Calculated properties

* TiAlMoNi (space group Cmm2): hybrid DFT (HSE06) (remark: doubtful: the cell and its end members may not have kept one structure) energy of mixing from Ti2MoNi and Al2MoNi in the P4/mmm structure 7.463 meV/atom